DFT results

Formula & Symmetry & Method & Remark & Highest-frequency Γ mode without LO–TO splitting [cm^-1] \\
\hline
NaLi$_{3}$Be$_{2}$S$_{4}$ & Cm & PET-OMAD-S (machine-learned potential) & without LO-TO splitting & 596 \\
CsH2I & Pmmn & DFT-PBEsol & without LO-TO splitting & 4073 \\